Relaxed structures from a DFT study of the aqueous cleavage of the Ge-Ge bond of GeH(OH)2-GeH3 (a cluster model of germanium) by OH⁻ with N(CH3)4⁺; 3 further explicit waters, its parts already together

They can include metastable forms and fragments. Learned potentials proposed many of the starting structures.

The reactants' complex (4 C, 2 Ge, 25 H, 1 N and 6 O atoms, singlet), relaxed in B3LYP-D4 in a continuum of water:
38
pbc="F F F"
O -2.271 1.274 0.37
Ge -1.657 1.556 -1.355
O -0.743 0.148 -1.876
Ge -0.284 3.578 -1.318
O 1.824 0.547 -2.289
C 1.848 -1.571 0.713
N 1.323 -0.714 1.827
C 2.168 -0.911 3.049
C -0.094 -1.102 2.127
C 1.369 0.725 1.413
O -1.096 -0.492 -4.428
O -3.452 -1.248 0.524
O -1.473 -2.257 -1.175
H -1.541 1.294 1.009
H -3.005 1.668 -2.107
H 0.844 0.401 -2.094
H -1.127 4.803 -0.906
H 0.87 3.421 -0.309
H 0.319 3.849 -2.712
H 2.239 0.621 -1.419
H 2.88 -1.269 0.5
H 1.812 -2.618 1.035
H 1.216 -1.42 -0.169
H 3.198 -0.625 2.809
H 1.772 -0.277 3.851
H 2.121 -1.967 3.338
H -0.464 -0.465 2.939
H -0.109 -2.156 2.43
H -0.694 -0.956 1.224
H 2.411 0.997 1.207
H 0.966 1.337 2.229
H 0.761 0.846 0.511
H -2.027 -0.739 -4.515
H -0.989 -0.235 -3.462
H -2.818 -1.718 -0.064
H -3.094 -0.331 0.532
H -1.195 -1.322 -1.456
H -1.808 -2.672 -1.983

The products' complex (4 C, 2 Ge, 25 H, 1 N and 6 O atoms, singlet), relaxed in B3LYP-D4 in a continuum of water:
38
pbc="F F F"
O -1.189 -2.552 -0.031
Ge -1.325 -2.161 -1.807
O 0.231 -1.868 -2.51
Ge 0.835 -2.367 3.287
O -2.421 -0.724 -1.901
C 0.828 1.751 2.273
N -0.005 1.558 1.042
C -0.336 2.894 0.448
C -1.273 0.845 1.404
C 0.759 0.742 0.043
O 1.014 0.394 -3.474
O 2.357 -2.415 -1.043
O -1.338 1.617 -2.96
H -0.561 -1.969 0.424
H -2.131 -3.352 -2.347
H 1.392 -2.047 1.89
H 1.187 -3.818 3.661
H 1.459 -1.405 4.313
H -0.692 -2.191 3.279
H -1.993 0.09 -2.257
H 0.256 2.35 2.991
H 1.751 2.271 1.99
H 1.059 0.766 2.695
H -0.94 2.733 -0.452
H -0.897 3.475 1.189
H 0.601 3.402 0.193
H -1.82 1.457 2.131
H -1.865 0.705 0.493
H -1.013 -0.126 1.84
H 0.129 0.595 -0.84
H 1.008 -0.223 0.497
H 1.672 1.285 -0.225
H 1.195 0.245 -4.413
H 0.697 -0.507 -3.112
H 1.525 -2.215 -1.574
H 2.093 -2.279 -0.12
H -1.795 1.797 -3.794
H -0.453 1.248 -3.225

An intermediate (4 C, 2 Ge, 25 H, 1 N and 6 O atoms, singlet), relaxed in B3LYP-D4 in a continuum of water:
38
pbc="F F F"
O 3.359 1.34 -0.056
Ge 2.476 -0.001 -1.228
O 1.099 1.207 -1.474
Ge 2.557 -1.566 0.655
O 1.525 -1.325 -2.423
C -2.434 0.67 -0.256
N -2.001 -0.446 0.647
C -0.861 0.017 1.503
C -1.557 -1.614 -0.181
C -3.148 -0.857 1.519
O 2.118 2.149 2.142
O -0.579 -0.141 -3.496
O 0.309 3.203 0.238
H 3.591 2.134 -0.562
H 3.573 0.132 -2.308
H 0.433 0.862 -2.098
H 2.312 -0.872 2.01
H 3.958 -2.22 0.718
H 1.524 -2.704 0.504
H 1.153 -2.053 -1.903
H -1.586 0.954 -0.887
H -2.748 1.517 0.364
H -3.268 0.313 -0.872
H -0.554 -0.811 2.151
H -0.037 0.315 0.849
H -1.199 0.87 2.102
H -0.712 -1.298 -0.801
H -2.396 -1.934 -0.809
H -1.252 -2.422 0.494
H -2.813 -1.671 2.173
H -3.461 0.009 2.114
H -3.97 -1.196 0.876
H 1.757 1.348 2.551
H 2.607 1.815 1.328
H 0.188 -0.69 -3.151
H -1.357 -0.483 -3.031
H 0.843 2.944 1.019
H 0.55 2.506 -0.419

An intermediate (4 C, 2 Ge, 25 H, 1 N and 6 O atoms, singlet), relaxed in B3LYP-D4 in a continuum of water:
38
pbc="F F F"
O 0.951 -2.655 -3.187
Ge 0.464 -2.925 -1.506
O 1.782 -2.305 -0.456
Ge 0.383 -2.415 2.575
O -0.988 -1.876 -1.245
C -0.534 1.942 2.581
N -0.79 1.713 1.121
C -1.078 3.022 0.453
C -1.968 0.799 0.962
C 0.421 1.088 0.494
O 2.984 0.016 -1.264
O -1.206 0.386 -2.807
O 1.43 -0.009 -3.568
H 1.152 -1.696 -3.375
H 0.149 -4.402 -1.29
H 1.487 -2.324 0.506
H -1.211 -2.357 2.425
H 0.371 -3.641 3.605
H 0.444 -1.288 3.708
H -1.196 -1.769 -0.301
H 0.33 2.61 2.681
H -0.326 0.975 3.053
H -1.426 2.401 3.022
H -1.965 3.465 0.92
H -0.209 3.678 0.582
H -1.26 2.837 -0.613
H -2.838 1.27 1.434
H -2.148 0.646 -0.107
H -1.736 -0.155 1.449
H 0.223 0.937 -0.572
H 0.611 0.126 0.983
H 1.272 1.764 0.633
H 2.592 -0.826 -0.923
H 3.906 -0.2 -1.468
H -1.184 -0.38 -2.185
H -1.414 1.155 -2.257
H 1.997 0.115 -2.77
H 0.528 0.28 -3.297
